First-principles data

Sc2C (space group R-3m) was studied in r2SCAN (remark: doubtful), where its phonon contribution to the basal-plane electrical resistivity at 300 K equals 35.64 μΩ cm, its phonon-limited resistivity along the c axis at 300 K equals 312.3 μΩ cm, its λ equals 0.169 and its electronic mean free path at T = 300 K equals 6.761 nm.
Within r2SCAN, YZrAl (space group P4/nmm) is found to have a phonon contribution to the basal-plane electrical resistivity at 300 K of 71.99 μΩ cm, a phonon-limited resistivity along the c axis at 300 K of 86.92 μΩ cm, a λ of 0.508 and an electronic mean free path at T = 300 K of 2.884 nm.
Within PBEsol, Ti$_{6}$CSb$_{2}$ (space group P$\bar{6}$2m) (remark: doubtful) is found to have a phonon contribution to the basal-plane electrical resistivity at 300 K of 244.8 μΩ cm, a phonon-limited resistivity along the c axis at 300 K of 68.11 μΩ cm, a λ of 0.603 and an electronic mean free path at T = 300 K of 1.998 nm.
BaLaGa2Ge2 (space group P-3m1) was studied in r2SCAN, where its phonon contribution to the basal-plane electrical resistivity at 300 K equals 84.09 μΩ cm, its phonon-limited resistivity along the c axis at 300 K equals 125.2 μΩ cm, its λ equals 0.885 and its electronic mean free path at T = 300 K equals 2.751 nm.
Within r2SCAN, NiAs-type SnCu is found to have a phonon contribution to the basal-plane electrical resistivity at 300 K of 5.436 μΩ cm, a phonon-limited resistivity along the c axis at 300 K of 7.248 μΩ cm, a λ of 0.349 and an electronic mean free path at T = 300 K of 16.19 nm.
MgAl$_{5}$ (space group P$\bar{6}$2m) (in the MgGa$_{5}$ lattice) was studied in PBEsol (remark: doubtful), where its phonon contribution to the basal-plane electrical resistivity at 300 K equals 6.483 μΩ cm and its phonon-limited resistivity along the c axis at 300 K equals 5.678 μΩ cm.
Within r2SCAN, tricopper silicide (Cu$_{3}$Si) (space group P6$_{3}$/mmc) is found to have a phonon contribution to the basal-plane electrical resistivity at 300 K of 6.475 μΩ cm, a phonon-limited resistivity along the c axis at 300 K of 5.484 μΩ cm, a λ of 0.280 and an electronic mean free path at T = 300 K of 14.93 nm. In experiments on Cu3Si (phase not stated), the resistivity is 53 μΩ cm (film, 293 K).
Within PBEsol, CaNiGa$_{6}$ (space group P4/mmm) (in the CaAuGa$_{6}$ lattice) is found to have a phonon contribution to the basal-plane electrical resistivity at 300 K of 15.49 μΩ cm, a phonon-limited resistivity along the c axis at 300 K of 46.26 μΩ cm, a λ of 0.546 and an electronic mean free path at T = 300 K of 7.379 nm.
Mg3Zr (space group P4/mmm) was studied in PBEsol, where its phonon contribution to the basal-plane electrical resistivity at 300 K equals 12.40 μΩ cm, its phonon-limited resistivity along the c axis at 300 K equals 41.62 μΩ cm, its λ equals 0.305 and its electronic mean free path at T = 300 K equals 11.01 nm.
Within r2SCAN, RuRh$_{4}$Al$_{5}$ (space group P4/mmm) (in the RuCo$_{4}$Al$_{5}$ lattice) is found to have a phonon contribution to the basal-plane electrical resistivity at 300 K of 3.817 μΩ cm, a phonon-limited resistivity along the c axis at 300 K of 3.517 μΩ cm, a λ of 0.092 and an electronic mean free path at T = 300 K of 62.19 nm.
Sc$_{2}$Ag$_{3}$ (space group I4/mmm) was studied in PBEsol (remark: doubtful), where its phonon contribution to the basal-plane electrical resistivity at 300 K equals 23.95 μΩ cm.
Mo$_{4}$Rh (space group R$\bar{3}$m) was studied in r2SCAN, where its phonon contribution to the basal-plane electrical resistivity at 300 K equals 44.42 μΩ cm, its phonon-limited resistivity along the c axis at 300 K equals 28.96 μΩ cm, its λ equals 0.974 and its electronic mean free path at T = 300 K equals 2.706 nm.
Within PBEsol, RhCu$_{2}$ (space group I4/mmm) is found to have a phonon contribution to the basal-plane electrical resistivity at 300 K of 9.070 μΩ cm, a phonon-limited resistivity along the c axis at 300 K of 16.20 μΩ cm, a λ of 0.250 and an electronic mean free path at T = 300 K of 7.597 nm.
ScPd$_{5}$Sb (space group P4/mmm) (in the ScPd$_{5}$As lattice) was studied in r2SCAN, where its phonon contribution to the basal-plane electrical resistivity at 300 K equals 15.38 μΩ cm, its phonon-limited resistivity along the c axis at 300 K equals 11.14 μΩ cm, its λ equals 0.126 and its electronic mean free path at T = 300 K equals 34.22 nm.
Y$_{3}$PSe$_{2}$ (space group P$\bar{3}$m1) was studied in r2SCAN, where its phonon contribution to the basal-plane electrical resistivity at 300 K equals 25.92 μΩ cm, its phonon-limited resistivity along the c axis at 300 K equals 24.18 μΩ cm, its λ equals 0.458 and its electronic mean free path at T = 300 K equals 6.028 nm.
Within r2SCAN, SrPt2SiAl (space group I-4m2) (on the lattice of SrPt2GaAl) is found to have a phonon contribution to the basal-plane electrical resistivity at 300 K of 15.98 μΩ cm, a phonon-limited resistivity along the c axis at 300 K of 71.25 μΩ cm, a λ of 0.585 and an electronic mean free path at T = 300 K of 5.927 nm.
BaRhGeSi$_{2}$ (space group I4mm) was studied in r2SCAN, where its phonon contribution to the basal-plane electrical resistivity at 300 K equals 37.25 μΩ cm, its phonon-limited resistivity along the c axis at 300 K equals 38.18 μΩ cm, its λ equals 0.571 and its electronic mean free path at T = 300 K equals 6.172 nm.
NiAu3 (space group I4/mmm) was studied in r2SCAN, where its phonon contribution to the basal-plane electrical resistivity at 300 K equals 3.714 μΩ cm, its phonon-limited resistivity along the c axis at 300 K equals 3.005 μΩ cm, its λ equals 0.127 and its electronic mean free path at T = 300 K equals 29.25 nm.
TiIrRhIn (space group I$\bar{4}$m2) was studied in r2SCAN, where its phonon contribution to the basal-plane electrical resistivity at 300 K equals 56.98 μΩ cm, its phonon-limited resistivity along the c axis at 300 K equals 5.762 μΩ cm, its λ equals 0.228 and its electronic mean free path at T = 300 K equals 14.51 nm.
Within r2SCAN, Ti$_{2}$ZnGa (space group I4/mmm) (in the Ti$_{2}$ZnSn lattice) is found to have a phonon contribution to the basal-plane electrical resistivity at 300 K of 26.67 μΩ cm, a phonon-limited resistivity along the c axis at 300 K of 50.91 μΩ cm, a λ of 0.488 and an electronic mean free path at T = 300 K of 3.510 nm.
Within PBEsol, Ni$_{2}$GaSb (space group P$\bar{6}$m2) (in the Ni$_{2}$SnSb lattice) is found to have a phonon contribution to the basal-plane electrical resistivity at 300 K of 8.241 μΩ cm, a phonon-limited resistivity along the c axis at 300 K of 23.08 μΩ cm, a λ of 0.360 and an electronic mean free path at T = 300 K of 8.960 nm.
LaAlSi2 (space group P-3m1) was studied in r2SCAN, where its phonon contribution to the basal-plane electrical resistivity at 300 K equals 20.39 μΩ cm, its phonon-limited resistivity along the c axis at 300 K equals 175.5 μΩ cm, its λ equals 0.386 and its electronic mean free path at T = 300 K equals 8.863 nm.
Within PBEsol, Sc$_{2}$Ga (space group I4/mmm) is found to have a phonon contribution to the basal-plane electrical resistivity at 300 K of 39.55 μΩ cm, a phonon-limited resistivity along the c axis at 300 K of 88.83 μΩ cm, a λ of 0.379 and an electronic mean free path at T = 300 K of 3.583 nm.
Within r2SCAN, SrAu2Si2 (space group I4/mmm) (on the lattice of SrCu2Si2) is found to have a phonon contribution to the basal-plane electrical resistivity at 300 K of 9.772 μΩ cm, a phonon-limited resistivity along the c axis at 300 K of 6.210 μΩ cm, a λ of 0.242 and an electronic mean free path at T = 300 K of 17.81 nm.
Au$_{5}$Cu (space group P$\bar{6}$2m) (in the Au$_{5}$Ag lattice) was studied in PBEsol, where its phonon contribution to the basal-plane electrical resistivity at 300 K equals 4.794 μΩ cm, its phonon-limited resistivity along the c axis at 300 K equals 5.334 μΩ cm, its λ equals 0.284 and its electronic mean free path at T = 300 K equals 18.79 nm.
Within PBEsol, YNi$_{2}$Ga$_{4}$ (space group I4/mmm) (remark: doubtful) is found to have a phonon contribution to the basal-plane electrical resistivity at 300 K of 39.85 μΩ cm.
V$_{2}$Ga (space group I4/mmm) (in the V$_{2}$Al lattice) was studied in PBEsol, where its phonon contribution to the basal-plane electrical resistivity at 300 K equals 19.70 μΩ cm, its phonon-limited resistivity along the c axis at 300 K equals 123.5 μΩ cm, its λ equals 0.393 and its electronic mean free path at T = 300 K equals 3.937 nm.
V$_{2}$AsC MAX phase was studied in PBEsol, where its phonon contribution to the basal-plane electrical resistivity at 300 K equals 33.10 μΩ cm, its phonon-limited resistivity along the c axis at 300 K equals 21.44 μΩ cm, its λ equals 0.454 and its electronic mean free path at T = 300 K equals 4.321 nm. Experimentally, it has a resistivity of 64 μΩ cm (211 MAX phase, 300 K) and a resistivity of 130 μΩ cm (300 K).
Within r2SCAN, AgTi (space group P-6m2) is found to have a phonon contribution to the basal-plane electrical resistivity at 300 K of 52.41 μΩ cm, a phonon-limited resistivity along the c axis at 300 K of 206.8 μΩ cm, a λ of 0.562 and an electronic mean free path at T = 300 K of 3.405 nm.
Hf$_{4}$MoPd (space group P4/mmm) (in the Ti$_{4}$MoPd lattice) was studied in PBEsol, where its phonon contribution to the basal-plane electrical resistivity at 300 K equals 21.67 μΩ cm, its phonon-limited resistivity along the c axis at 300 K equals 29.22 μΩ cm, its λ equals 0.696 and its electronic mean free path at T = 300 K equals 3.833 nm.
PtNi5Sn2 (space group I4/mmm) was studied in PBEsol (remark: doubtful), where its phonon contribution to the basal-plane electrical resistivity at 300 K equals 34.82 μΩ cm, its phonon-limited resistivity along the c axis at 300 K equals 32.48 μΩ cm, its λ equals 0.084 and its electronic mean free path at T = 300 K equals 11.55 nm.
NbAu$_{3}$ (space group P6$_{3}$/mmc) (in the NbPd$_{3}$ lattice) was studied in r2SCAN, where its phonon contribution to the basal-plane electrical resistivity at 300 K equals 111.7 μΩ cm, its phonon-limited resistivity along the c axis at 300 K equals 123.6 μΩ cm, its λ equals 1.169 and its electronic mean free path at T = 300 K equals 2.116 nm.